Calculated properties

An O atom (bonded to 1 Ga and 2 Zn at 1.82 to 1.99 Å) in amorphous InGaZnO4 of low density (5.24 g/cm³) (defect-free, quenched sample 5) was studied in r2SCAN meta-GGA (remark: such values missed their lab check; a learned potential made the glass), where its NQCC C_Q for ¹⁷O equals 4.59 MHz and its quadrupolar asymmetry parameter η_Q equals 0.44.